{"compound": "HfO2", "space_group": "Pca21", "system": "La on Hf's site next to Zr on Hf's site, charge 0, spin 1/2, about C1 symmetry, nucleus: O with 1 O at 2.08 Å, 2 Hf at 2.09 to 2.10 Å and 1 La at 2.32 Å, with the most spin", "method": "HSE06", "remark": "a lower, rearranged state exists; the electron may be partly the host's own", "oxygen-17 hyperfine interaction tensor eigenvalue closest to zero [MHz]": 28.5, "intermediate-magnitude principal value of the ¹⁷O hyperfine tensor [MHz]": 29.6, "¹⁷O HFC principal value A_ii (greatest in magnitude) [MHz]": -233, "core contribution to the ¹⁷O Fermi contact term [MHz]": 74.8}
{"compound": "monoclinic zirconia", "system": "iridium dopant on a zirconium site, charge +3, spin 2, about C1 symmetry, nucleus: O with 3 Zr at 2.17 to 2.24 Å, 2.92 Å from the atom with the most spin", "method": "r²SCAN on HSE06 geometries", "remark": "in a test radical the isotropic part was over 25% off the all-electron value", "isotropic ¹⁷O HFCC [MHz]": -22.2, "electron–nuclear dipolar coupling constant T for ¹⁷O (A∥ = A_iso + 2T) [MHz]": -28.0}
{"compound": "HCN* → CH* + N* on Ir(111) with 3.9 × 10¹⁴ N atoms/cm² present beforehand", "system": "lateral cell area: 1.03 nm²", "method": "harmonic transition-state theory on RPBE//rev-vdW-DF2", "remark": "the barrier may be too high, as the path starts above the reactants' lowest state; the layer rearranges into a higher form than its reference, and a lower one may exist", "log10(k_1/s⁻¹), forward step, T = 200 °C": -3.7, "log10(k_1/s⁻¹), forward step, T = 300 °C": -1.0, "log10(k_1/s⁻¹), forward step, T = 400 °C": 0.8, "log10 of the backward rate constant in site⁻¹ s⁻¹ at 300 °C and unit coverages": -0.9}
{"compound": "amorphous Ga₂O₃ (a-Ga₂O₃)", "system": "O atom (bonded to 3 Ga at 1.87 to 1.98 Å), sample 6, generated by quenching, no defect introduced", "method": "r²SCAN", "remark": "such values missed their lab check; a learned potential made the glass", "nuclear quadrupole coupling constant C_Q of ¹⁷O [MHz]": -2.72, "η (EFG)": 0.61}
{"compound": "otherwise clean Si0.25Ge0.75(001)-2×1", "system": "loss peak (mostly the Si-H stretch of SiH bonded to three Ge) in the infrared difference spectrum (after less before, reacting groups only, field normal to the surface, 20 cm-1 line width) of the step H* + H* → H2(g) (at neighbouring atoms of two dimers in one row (Si-H and Si-H)), A_cell = 2.5 nm²", "method": "r²SCAN+rVV10", "remark": "the product may have lower forms", "harmonic vibrational frequency [cm-1]": 2140}
{"compound": "conversion of surface-bound CH₃CH(CH₃)OH to surface-bound CH₃CH(CH₃)O and one H adatom on Ru(0001) with acac preadsorbed at an areal density of 2.5 nm⁻²", "system": "1.59 nm² cell, acac: acetylacetonate", "method": "r²SCAN+rVV10//rev-vdW-DF2", "remark": "the same calculation in rev-vdW-DF2 missed its lab check on clean surfaces' barriers; the barrier may be too high, as the path starts above the reactants' lowest state; the clean surface's cell may differ in width", "ΔE_a,app (covered − clean), with gas-phase reference states [eV]": 0.28}
{"compound": "bare (111)-oriented platinum surface", "system": "ordered monolayer of the alcohol C8H18O (R-OH → RO* + ½ H2, R = octyl), 2-molecule cell, 4.28 molecules/nm²", "method": "rev-vdW-DF2", "remark": "this kind of calculation missed its lab check; such tilts were far too large", "tail tilt ⟨θ⟩ from the surface normal [deg]": 40.5}
{"compound": "Co-for-Si substitution at the (114)[11̄0] symmetric tilt grain boundary in WSi₂ with the C11b structure", "system": "solute coverage of one atom per 0.82 nm²", "method": "RPBE", "remark": "not checked against measurements; the fracture surfaces are metastable", "Rice-Wang change in work of separation per solute atom, solute left in its as-cleaved position (negative if embrittling) [eV]": 1.84}